Crystal & Symmetry & Functional & Shear modulus [GPa] & Young's modulus [GPa] \\
\hline
Mg4VO5 & C2/m & r2SCAN+U & 129 & 310 \\
Fe1 In1 Sn1 & Fddd, orthorhombic & r2SCAN & 38 & 98 \\
tetragonal Pt$_{2}$Si & - & r2SCAN & 75.2 & 203 \\
ScFeSi2 & Cmce & r2SCAN & 100 & 242 \\
C2 Ga1 V4 & Cmcm, orthorhombic & r2SCAN & 118.7 & 301 \\
ordered inverse spinel Zn$_{2}$TiO$_{4}$ & - & r2SCAN & 66 & 175 \\
Al2 Ba1 Te4 & P4/nbm, tetragonal & r2SCAN+rVV10 & 16 & 40 \\
Br2 O1 Rb4 & I4/mmm, tetragonal & r2SCAN+rVV10 & 7 & 19 \\